{"compound": "Sc2O", "space_group": "I4_1/amd", "method": "DFT-r2SCAN", "B0 [GPa]": 121}